## interstitial H in a-InGaZnO4 at a reduced density of 5.53 g/cm³, mean over O sites bonded to 1 In + 2 Zn
r2SCAN meta-GGA results
remark: a learned potential made the glass; not checked against measurements
relative site energy versus the average O site (q = +1): -0.51 eV

## low-cristobalite SiO2(101) with 4.9 single silanol groups per square nanometre, reaction O-Ru(EtCp)* + O3 → O-Ru(EtCpO3)* (oxidant's insertion; following O-H* + Ru(EtCp)(dmpd) → O-Ru(EtCp)* + Hdmpd; the grafted Ru is bonded to one O and one OH of the surface; dmpd = 2,4-dimethylpentadienyl), 1.63 nm² cell
HSE06-D3(BJ)//r2SCAN+rVV10 results
remark: not checked against measurements; a spin crossing wasn't calculated; its electronic state is in doubt; one determinant describes ozone poorly
saddle-point energy relative to the separated reactants: -0.15 eV
energy barrier of the reverse step: 1.28 eV